Calculated properties

| formula | symmetry | system | theory | remark | anisotropic component (A∥ − A_iso)/2 of the ⁹¹Zr hyperfine tensor [MHz] |
|---|---|---|---|---|---|
| monoclinic ZrO₂ | P2₁/c, No. 14 | (F_O + Y_Zr) complex, charge -1, spin 1/2, on the O site with 3 Zr at a mean 2.09 Å, about C1 symmetry, nucleus: Zr with 7 O at 2.08 to 2.26 Å, 3.24 Å from the atom with the most spin | DFT-HSE06 | hardly checked against measurements for such a metal; the orbital term is left out, and may be large; the isotropic part lacks core polarization | -6.61 |
| ZrHfO₄ | Pc, No. 7 | (W_Hf + Hᵢ) complex, polar orthorhombic phase, Hf and Zr in alternate (001) planes, charge 0, spin 1/2, about C1 symmetry, nucleus: Zr with 7 O at 2.04 to 2.26 Å, 3.49 Å from the atom with the most spin | r²SCAN on HSE06 geometries | hardly checked against measurements for such a metal; the isotropic part lacks core polarization; in a test radical the isotropic part was over 25% off the all-electron value | 0.38 |